Computed values

## Au3InAl in P21/m, (010) surface, 6.4 Å film
PET-MAD-S 1.6 (machine-learned potential) results
surface energy: 0.8 J m⁻²

## Zr2ZnIn(100) slab in I4/mmm, tetragonal, 6.5 Å thick
DFT (PBEsol) results
surface energy: 1.6 J m⁻²

## Ni3AuInBi(11-20) slab in P3m1, trigonal, 6.6 Å thick
hybrid DFT (HSE06) results
remark: doubtful: it includes the strain energy of another functional's geometry
surface energy: 0.9 J m⁻²

## BaMo3Se3 in P63/m, (0001) surface, 11.2 Å film
DFT (r2SCAN) results
surface energy: 0.9 J m⁻²

## In4AlP5 in I-4m2, (100) surface, 4.1 Å film
DFT-LDA results
surface energy: 0.7 J m⁻²

## AgBiSF2(110) slab in Cmcm, orthorhombic, 11.0 Å thick
SevenNet-l3i5 (machine-learned potential) results
remark: doubtful: the cells may differ in a second way, such as a distortion that only some of them made, so their differences needn't come from the stated change
surface energy: 0.2 J m⁻²

## CdHgSSe(11-20) slab in P3m1, trigonal, 4.2 Å thick
DFT-LDA results
surface energy: 0.4 J m⁻²

## cubic CeO2(111) slab, 12.5 Å thick
optB88-vdW results
remark: doubtful: it includes the strain energy of another functional's geometry
surface energy: 0.9 J m⁻²
measured: CeO2 (Fm-3m): mean surface energy = 1.16 J/m² (surface enthalpy, anhydrous surface, averaged over facets, calorimetry on nanoparticles)

## CdNiF4(100) slab in Cmmm, orthorhombic, 10.4 Å thick
DFT (PBEsol) results
surface energy: 0.6 J m⁻²

## SrAu5Zn(100) slab in I-4m2, tetragonal, 7.1 Å thick
hybrid DFT (HSE06) results
remark: doubtful: it includes the strain energy of another functional's geometry
surface energy: 0.8 J m⁻²

## Zr3Ti2TaN6(010) slab in C2/m, monoclinic, 14.0 Å thick
hybrid DFT (HSE06) results
remark: doubtful: it includes the strain energy of another functional's geometry
surface energy: 2.5 J m⁻²

## La2Pd6P in R-3m, (0001) surface, 11.3 Å film
rev-vdW-DF2 results
remark: doubtful: it includes the strain energy of another functional's geometry
surface energy: 1.2 J m⁻²

## Ni3Fe(11-20) slab in R-3m, rhombohedral, 7.4 Å thick
HSE12s results
remark: doubtful: it includes the strain energy of another functional's geometry
surface energy: 1.1 J m⁻²

## MnFe2(001) slab in Fmmm, orthorhombic, 17.9 Å thick
DFT (r2SCAN) results
remark: doubtful: it includes the strain energy of another functional's geometry
surface energy: 2.7 J m⁻²

## Ba3Ni2O6(101) slab in I4/mmm, tetragonal, 7.6 Å thick
DFT (PBEsol) results
remark: doubtful
surface energy: 0.7 J m⁻²

## BaMgS2 in Pnma, (100) surface, 7.1 Å film
DFT (PBEsol) results
surface energy: 0.6 J m⁻²

## Mg4ZnSe5(11-20) slab in R3m, rhombohedral, 8.3 Å thick
N12-SX results
remark: doubtful: it includes the strain energy of another functional's geometry
surface energy: 0.4 J m⁻²

## La8Al2Ge(001) slab in C2/m, monoclinic, 6.7 Å thick
DFT (PBEsol) results
surface energy: 0.9 J m⁻²

## KRhSe2(11-20) slab in R-3m, rhombohedral, 9.6 Å thick
revTPSS results
remark: doubtful: it includes the strain energy of another functional's geometry
surface energy: 0.7 J m⁻²

## AgAl3(001) slab in P4/nmm, tetragonal, 15.8 Å thick
DFT (r2SCAN) results
surface energy: 1.2 J m⁻²

## Cs2HgF4(001) slab in I4/mmm, tetragonal, 7.1 Å thick
hybrid DFT (HSE06) results
surface energy: 0.1 J m⁻²

## Ga4BP5(11-20) slab in R3m, rhombohedral, 5.6 Å thick
DFT (r2SCAN) results
surface energy: 0.8 J m⁻²

## Ag6Cu(11-20) slab in R-3, rhombohedral, 11.2 Å thick
PET-OMAD-S (machine-learned potential) results
surface energy: 1.3 J m⁻²

## Ta3W4(101) slab in I4/mmm, tetragonal, 9.5 Å thick
DFT (PBEsol) results
surface energy: 3.9 J m⁻²